Relaxed structures from a DFT study of C on P's site at the P core of the Lomer edge dislocation in GaP (F-43m)

They can include metastable forms and reference structures, such as a clean host or a free molecule. Learned potentials proposed many of the starting structures, and made any amorphous part.

The defect in the dipole's cell (CGa280P279, charge -1), relaxed in r2SCAN:
560
Lattice="19.1433 -19.3605 -1.9294 19.1434 19.3605 1.9258 0 0 15.4207" pbc="T T T"
Ga 19.152 -17.302 0.001
P 17.347 -15.87 0
P 21.173 -15.921 -0.002
Ga 19.654 -11.769 -0.002
Ga 23.492 -11.802 -0.002
Ga 15.902 -11.674 -0.001
Ga 12.142 -11.511 -0.001
P 25.491 -10.454 -0.002
P 21.593 -10.384 -0.002
P 10.206 -10.255 -0.001
P 14.074 -10.262 -0.003
P 17.816 -10.338 -0.002
Ga 8.295 -6.415 -0.001
Ga 12.12 -6.414 -0.002
Ga 15.873 -6.309 -0.001
Ga 19.598 -6.217 -0.001
Ga 23.467 -6.187 0.006
Ga 27.382 -6.116 -0.001
Ga 31.317 -6.122 -0.002
P 10.207 -5.16 -0.001
P 6.459 -5.023 -0.001
P 13.956 -5.023 -0.001
P 17.66 -4.84 -0.002
P 21.475 -4.822 0
P 33.341 -4.767 0.001
P 25.373 -4.741 0.017
P 29.35 -4.652 0.001
Ga 8.996 -1.188 -0.001
Ga 11.418 -1.188 -0.001
Ga 5.321 -0.79 0
Ga 15.094 -0.79 -0.001
Ga 1.462 -0.713 0
Ga 18.955 -0.712 -0.001
Ga 22.85 -0.662 0.001
Ga 35.859 -0.668 -0.003
Ga 26.822 -0.57 0.003
Ga 31.897 -0.571 0.001
P 18.758 -18.65 1.926
Ga 21.39 -14.552 1.925
Ga 17.575 -14.509 1.925
P 23.402 -13.201 1.925
P 19.538 -13.139 1.925
P 15.828 -12.999 1.926
Ga 10.207 -8.966 1.927
Ga 14.066 -8.971 1.926
Ga 17.823 -8.997 1.926
Ga 21.603 -8.991 1.926
Ga 25.488 -9.019 1.926
Ga 29.35 -9.03 1.925
P 8.273 -7.704 1.927
P 12.141 -7.703 1.926
P 15.946 -7.626 1.926
P 19.691 -7.589 1.926
P 23.536 -7.603 1.927
P 27.42 -7.558 1.926
Ga 10.207 -3.88 1.927
Ga 6.576 -3.714 1.927
Ga 13.84 -3.714 1.927
Ga 17.473 -3.481 1.926
Ga 21.303 -3.443 1.928
Ga 33.459 -3.362 1.93
Ga 29.336 -3.199 1.92
P 8.451 -2.427 1.927
P 11.964 -2.427 1.927
P 4.915 -2.128 1.927
P 15.5 -2.128 1.926
P 19.293 -2.064 1.926
P 23.162 -2.024 1.929
P 35.544 -2.033 1.924
P 31.528 -1.926 1.926
Ga 7.854 1.833 1.927
Ga 12.559 1.833 1.927
Ga 3.876 2.013 1.928
Ga 16.536 2.014 1.927
Ga 20.403 2.06 1.929
Ga 24.19 2.129 1.944
Ga 34.5 2.116 1.934
P 10.206 2.985 1.927
P 5.983 3.331 1.927
P 14.428 3.33 1.927
P 18.381 3.44 1.927
P 22.202 3.496 1.925
P 32.902 3.749 1.94
P 29.308 4.09 1.946
Ga 8.267 7.418 1.927
Ga 12.146 7.417 1.927
Ga 16.066 7.555 1.926
Ga 19.905 7.588 1.926
Ga 23.657 7.679 1.926
Ga 27.413 7.846 1.93
P 10.207 8.883 1.927
P 14.066 8.904 1.927
P 17.967 8.972 1.926
P 21.744 9.019 1.925
P 25.483 9.098 1.925
Ga 19.964 13.138 1.926
Ga 23.686 13.05 1.925
Ga 16.103 13.155 1.928
P 18.087 14.533 1.927
P 21.899 14.52 1.926
Ga 25.272 -3.316 1.95
P 27.2 -1.852 1.972
Ga 30.953 2.537 1.991
P 25.829 3.717 1.955
Ga 27.752 2.429 2.193
Ga 19.152 -17.302 3.85
P 17.347 -15.871 3.851
P 21.173 -15.921 3.852
Ga 19.654 -11.77 3.853
Ga 23.492 -11.803 3.852
Ga 15.902 -11.674 3.853
Ga 12.142 -11.511 3.854
P 25.491 -10.454 3.852
P 21.593 -10.384 3.853
P 10.206 -10.255 3.854
P 14.074 -10.262 3.855
P 17.816 -10.338 3.854
Ga 8.295 -6.415 3.854
Ga 12.12 -6.414 3.854
Ga 15.873 -6.309 3.854
Ga 19.598 -6.217 3.853
Ga 23.465 -6.191 3.853
Ga 27.389 -6.113 3.852
Ga 31.313 -6.117 3.852
P 10.207 -5.16 3.854
P 6.459 -5.023 3.854
P 13.956 -5.023 3.854
P 17.66 -4.84 3.853
P 21.475 -4.823 3.853
P 25.371 -4.752 3.853
P 33.341 -4.769 3.852
P 29.352 -4.642 3.852
Ga 8.995 -1.187 3.854
Ga 11.418 -1.187 3.854
Ga 5.315 -0.789 3.855
Ga 15.098 -0.789 3.854
Ga 1.446 -0.712 3.855
Ga 18.965 -0.71 3.854
Ga 22.884 -0.652 3.853
Ga 35.814 -0.664 3.852
Ga 31.755 -0.529 3.852
Ga 27.054 -0.29 3.851
P 7.42 0.515 3.854
P 12.992 0.515 3.854
P 3.506 0.665 3.855
P 16.904 0.666 3.853
P 20.792 0.713 3.853
P 24.703 0.8 3.853
P 33.973 0.783 3.851
C 28.273 1.336 3.852
P 30.172 1.263 3.852
Ga 10.206 4.452 3.854
Ga 6.147 4.715 3.854
Ga 14.265 4.715 3.854
Ga 18.166 4.808 3.853
Ga 21.981 4.853 3.853
Ga 25.666 5.067 3.852
Ga 33.033 5.084 3.852
Ga 29.358 5.357 3.852
P 8.245 5.97 3.854
P 12.167 5.97 3.854
P 16.154 6.159 3.854
P 20.018 6.222 3.853
P 23.734 6.357 3.853
P 27.419 6.564 3.852
P 31.283 6.575 3.852
Ga 14.071 10.338 3.854
Ga 17.959 10.362 3.854
Ga 21.738 10.359 3.853
Ga 25.49 10.39 3.853
P 16.027 11.748 3.854
P 23.612 11.735 3.853
P 12.139 11.799 3.855
P 19.87 11.767 3.854
Ga 18.262 15.911 3.855
Ga 22.088 15.878 3.854
P 20.267 17.295 3.853
Ga 27.752 2.427 5.511
P 27.201 -1.851 5.733
Ga 30.954 2.537 5.714
P 25.829 3.716 5.749
P 18.781 -18.648 5.78
Ga 21.389 -14.552 5.779
Ga 17.572 -14.51 5.778
P 23.402 -13.201 5.78
P 19.536 -13.139 5.78
P 15.819 -13.006 5.776
Ga 10.206 -8.967 5.781
Ga 14.066 -8.97 5.782
Ga 17.823 -8.997 5.781
Ga 21.603 -8.991 5.779
Ga 25.488 -9.019 5.779
Ga 29.35 -9.03 5.78
P 8.273 -7.704 5.782
P 12.14 -7.704 5.782
P 15.946 -7.625 5.782
P 19.69 -7.589 5.78
P 23.536 -7.603 5.778
P 27.419 -7.558 5.779
Ga 10.207 -3.88 5.782
Ga 6.576 -3.714 5.782
Ga 13.84 -3.714 5.782
Ga 17.472 -3.481 5.781
Ga 21.303 -3.443 5.779
Ga 33.459 -3.362 5.775
Ga 25.273 -3.315 5.755
Ga 29.335 -3.199 5.785
P 8.451 -2.427 5.782
P 11.964 -2.427 5.782
P 4.915 -2.128 5.783
P 15.5 -2.128 5.781
P 19.293 -2.064 5.781
P 23.162 -2.024 5.777
P 35.544 -2.033 5.78
P 31.528 -1.926 5.778
Ga 7.854 1.833 5.782
Ga 12.559 1.833 5.781
Ga 3.876 2.013 5.781
Ga 16.536 2.014 5.78
Ga 20.403 2.06 5.777
Ga 24.19 2.129 5.762
Ga 34.499 2.116 5.769
P 10.206 2.985 5.781
P 5.983 3.33 5.782
P 14.428 3.331 5.781
P 18.381 3.44 5.78
P 22.202 3.496 5.781
P 32.902 3.749 5.765
P 29.308 4.089 5.758
Ga 8.267 7.418 5.782
Ga 12.146 7.417 5.782
Ga 16.066 7.555 5.781
Ga 19.905 7.588 5.781
Ga 23.657 7.68 5.779
Ga 27.413 7.846 5.774
P 10.207 8.883 5.782
P 14.066 8.904 5.782
P 17.966 8.972 5.782
P 21.744 9.018 5.781
P 25.483 9.098 5.78
Ga 23.686 13.05 5.781
Ga 19.964 13.137 5.781
Ga 16.102 13.155 5.782
P 18.086 14.532 5.781
P 21.899 14.52 5.781
P 28.228 1.315 7.632
Ga 19.162 -17.301 7.708
P 17.359 -15.868 7.708
P 21.18 -15.919 7.708
Ga 19.653 -11.77 7.707
Ga 23.491 -11.803 7.707
Ga 15.899 -11.679 7.704
Ga 12.137 -11.524 7.701
P 25.491 -10.454 7.707
P 21.592 -10.385 7.707
P 10.205 -10.26 7.708
P 14.067 -10.27 7.706
P 17.813 -10.341 7.707
Ga 8.295 -6.416 7.71
Ga 12.119 -6.415 7.71
Ga 15.872 -6.311 7.71
Ga 19.598 -6.218 7.708
Ga 23.467 -6.187 7.699
Ga 27.382 -6.116 7.706
Ga 31.317 -6.122 7.706
P 10.207 -5.16 7.71
P 6.459 -5.024 7.71
P 13.955 -5.023 7.709
P 17.659 -4.841 7.709
P 21.474 -4.822 7.706
P 33.341 -4.767 7.704
P 25.373 -4.741 7.688
P 29.35 -4.653 7.704
Ga 8.996 -1.187 7.709
Ga 11.418 -1.188 7.709
Ga 5.321 -0.789 7.71
Ga 15.094 -0.789 7.708
Ga 1.462 -0.713 7.71
Ga 18.955 -0.712 7.707
Ga 22.85 -0.662 7.704
Ga 35.859 -0.668 7.706
Ga 26.822 -0.57 7.702
Ga 31.897 -0.572 7.704
P 7.423 0.516 7.71
P 12.99 0.516 7.709
P 3.515 0.666 7.71
P 16.899 0.667 7.708
P 20.778 0.714 7.707
P 24.671 0.788 7.698
P 34.035 0.784 7.704
P 30.464 1.299 7.69
Ga 10.206 4.452 7.709
Ga 6.147 4.715 7.709
Ga 14.266 4.715 7.709
Ga 18.168 4.807 7.708
Ga 21.984 4.85 7.706
Ga 25.691 5.05 7.671
Ga 33.022 5.074 7.691
Ga 29.334 5.332 7.683
P 8.245 5.97 7.709
P 12.168 5.97 7.709
P 16.155 6.158 7.709
P 20.021 6.22 7.709
P 23.748 6.341 7.696
P 27.419 6.566 7.703
P 31.264 6.553 7.697
Ga 14.071 10.338 7.709
Ga 17.959 10.362 7.709
Ga 21.738 10.359 7.708
Ga 25.491 10.389 7.707
P 16.027 11.748 7.709
P 23.612 11.734 7.708
P 12.139 11.799 7.708
P 19.87 11.767 7.709
Ga 18.263 15.911 7.707
Ga 22.088 15.878 7.708
P 20.267 17.295 7.709
P 18.784 -18.647 9.636
Ga 21.393 -14.551 9.636
Ga 17.578 -14.508 9.636
P 23.403 -13.2 9.635
P 19.54 -13.137 9.636
P 15.829 -12.998 9.637
Ga 10.207 -8.971 9.637
Ga 14.062 -8.979 9.636
Ga 17.82 -9 9.636
Ga 21.602 -8.99 9.633
Ga 25.485 -9.02 9.634
Ga 29.35 -9.031 9.634
P 8.273 -7.708 9.637
P 12.14 -7.707 9.636
P 15.941 -7.631 9.636
P 19.688 -7.591 9.635
P 23.536 -7.601 9.629
P 27.417 -7.56 9.633
Ga 10.207 -3.88 9.637
Ga 6.576 -3.715 9.637
Ga 13.838 -3.714 9.636
Ga 17.469 -3.482 9.636
Ga 21.293 -3.447 9.635
Ga 25.235 -3.365 9.631
Ga 33.471 -3.371 9.634
Ga 29.348 -3.225 9.635
P 8.451 -2.427 9.637
P 11.963 -2.427 9.637
P 4.916 -2.128 9.637
P 15.498 -2.128 9.636
P 19.288 -2.064 9.636
P 23.151 -2.029 9.634
P 35.553 -2.034 9.634
P 27.162 -1.925 9.636
P 31.544 -1.928 9.635
Ga 7.856 1.833 9.637
Ga 12.558 1.833 9.636
Ga 3.881 2.014 9.637
Ga 16.534 2.014 9.636
Ga 20.397 2.059 9.634
Ga 24.185 2.112 9.626
Ga 34.519 2.116 9.631
Ga 27.703 2.561 9.595
Ga 30.994 2.565 9.623
P 10.206 2.985 9.637
P 5.986 3.331 9.637
P 14.427 3.331 9.637
P 18.378 3.441 9.636
P 22.2 3.49 9.635
P 25.765 3.766 9.628
P 32.935 3.767 9.632
P 29.347 4.114 9.63
Ga 8.267 7.418 9.637
Ga 12.146 7.417 9.636
Ga 16.067 7.555 9.636
Ga 19.907 7.586 9.636
Ga 23.664 7.67 9.625
Ga 27.413 7.843 9.631
P 10.207 8.883 9.636
P 14.067 8.904 9.636
P 17.968 8.971 9.636
P 21.75 9.012 9.632
P 25.484 9.095 9.634
Ga 23.686 13.049 9.635
Ga 19.964 13.136 9.636
Ga 16.103 13.155 9.635
P 18.087 14.532 9.635
P 21.899 14.519 9.636
Ga 19.163 -17.301 11.564
P 17.359 -15.868 11.564
P 21.18 -15.919 11.563
Ga 19.655 -11.768 11.564
Ga 23.491 -11.802 11.563
Ga 15.9 -11.679 11.569
Ga 12.137 -11.524 11.572
P 25.49 -10.453 11.563
P 21.594 -10.381 11.563
P 10.205 -10.259 11.566
P 14.068 -10.27 11.567
P 17.813 -10.34 11.566
Ga 8.295 -6.416 11.564
Ga 12.119 -6.415 11.563
Ga 15.871 -6.311 11.562
Ga 19.595 -6.22 11.563
Ga 23.456 -6.202 11.563
Ga 27.38 -6.124 11.563
Ga 31.321 -6.127 11.562
P 10.207 -5.16 11.564
P 6.459 -5.024 11.564
P 13.955 -5.024 11.564
P 17.657 -4.841 11.563
P 21.471 -4.825 11.563
P 25.36 -4.765 11.563
P 33.345 -4.771 11.562
P 29.352 -4.659 11.563
Ga 8.996 -1.188 11.564
Ga 11.418 -1.188 11.565
Ga 5.322 -0.79 11.565
Ga 15.093 -0.789 11.564
Ga 1.464 -0.714 11.565
Ga 18.952 -0.713 11.564
Ga 22.841 -0.668 11.563
Ga 35.864 -0.67 11.562
Ga 26.794 -0.572 11.563
Ga 31.908 -0.575 11.563
P 7.424 0.516 11.565
P 12.99 0.516 11.564
P 3.517 0.667 11.565
P 16.898 0.667 11.564
P 20.775 0.713 11.563
P 24.664 0.786 11.563
P 34.04 0.785 11.562
P 28.227 1.303 11.563
P 30.466 1.296 11.563
Ga 10.207 4.452 11.565
Ga 6.149 4.716 11.565
Ga 14.265 4.715 11.564
Ga 18.167 4.807 11.564
Ga 21.982 4.847 11.564
Ga 25.667 5.079 11.563
Ga 33.035 5.085 11.563
Ga 29.346 5.352 11.563
P 8.246 5.971 11.565
P 12.168 5.97 11.564
P 16.154 6.158 11.564
P 20.02 6.219 11.564
P 23.731 6.358 11.563
P 27.419 6.567 11.563
P 31.277 6.565 11.563
Ga 14.073 10.336 11.564
Ga 17.961 10.362 11.564
Ga 21.743 10.352 11.563
Ga 25.491 10.386 11.563
P 16.028 11.748 11.563
P 23.613 11.733 11.563
P 12.141 11.797 11.563
P 19.874 11.763 11.563
Ga 18.268 15.908 11.563
Ga 22.09 15.877 11.563
P 20.271 17.295 11.563
P 18.781 -18.648 13.492
Ga 21.39 -14.552 13.492
Ga 17.573 -14.509 13.494
P 23.402 -13.2 13.491
P 19.537 -13.138 13.492
P 15.819 -13.006 13.497
Ga 10.206 -8.967 13.492
Ga 14.066 -8.97 13.491
Ga 17.823 -8.997 13.492
Ga 21.604 -8.989 13.493
Ga 25.485 -9.02 13.492
Ga 29.35 -9.031 13.491
P 8.273 -7.704 13.492
P 12.14 -7.704 13.491
P 15.946 -7.625 13.491
P 19.69 -7.588 13.492
P 23.537 -7.6 13.497
P 27.417 -7.56 13.493
Ga 10.207 -3.881 13.492
Ga 6.576 -3.715 13.492
Ga 13.839 -3.715 13.492
Ga 17.469 -3.482 13.491
Ga 21.293 -3.448 13.491
Ga 25.235 -3.365 13.494
Ga 33.471 -3.371 13.491
Ga 29.348 -3.225 13.49
P 8.451 -2.427 13.492
P 11.963 -2.428 13.492
P 4.917 -2.128 13.492
P 15.498 -2.128 13.491
P 19.288 -2.064 13.491
P 23.151 -2.029 13.493
P 35.553 -2.034 13.49
P 27.162 -1.924 13.49
P 31.544 -1.928 13.49
Ga 7.856 1.833 13.492
Ga 12.558 1.833 13.492
Ga 3.881 2.014 13.493
Ga 16.534 2.014 13.492
Ga 20.397 2.059 13.493
Ga 24.185 2.112 13.5
Ga 34.518 2.116 13.493
Ga 27.703 2.561 13.531
Ga 30.993 2.565 13.502
P 10.206 2.985 13.492
P 5.986 3.331 13.492
P 14.427 3.331 13.492
P 18.378 3.44 13.492
P 22.2 3.49 13.492
P 25.765 3.766 13.498
P 32.935 3.767 13.493
P 29.347 4.114 13.496
Ga 8.267 7.418 13.492
Ga 12.146 7.417 13.492
Ga 16.067 7.555 13.492
Ga 19.907 7.587 13.492
Ga 23.663 7.671 13.501
Ga 27.413 7.843 13.494
P 10.206 8.883 13.492
P 14.067 8.904 13.492
P 17.968 8.972 13.492
P 21.749 9.013 13.494
P 25.483 9.095 13.492
Ga 23.687 13.049 13.49
Ga 19.966 13.135 13.49
Ga 16.106 13.152 13.492
P 18.089 14.531 13.491
P 21.9 14.519 13.491
P 7.423 0.515 15.42
P 12.99 0.515 15.419
P 3.515 0.666 15.421
P 16.899 0.667 15.419
P 20.778 0.713 15.42
P 24.671 0.788 15.429
P 34.035 0.784 15.42
P 30.464 1.299 15.435
Ga 10.206 4.452 15.42
Ga 6.147 4.716 15.42
Ga 14.266 4.715 15.42
Ga 18.168 4.807 15.42
Ga 21.984 4.851 15.421
Ga 33.021 5.073 15.434
Ga 29.334 5.333 15.442
P 8.245 5.971 15.42
P 12.167 5.97 15.42
P 16.155 6.158 15.42
P 20.021 6.221 15.419
P 23.748 6.342 15.43
P 27.419 6.566 15.422
P 31.265 6.554 15.427
Ga 14.072 10.337 15.42
Ga 17.96 10.362 15.42
Ga 21.738 10.359 15.419
Ga 25.491 10.389 15.419
P 16.027 11.749 15.42
P 23.612 11.734 15.418
P 12.14 11.797 15.421
P 19.87 11.767 15.419
Ga 18.269 15.908 15.419
Ga 22.09 15.877 15.419
P 20.271 17.295 15.419
P 28.228 1.315 15.493
Ga 25.691 5.051 15.453
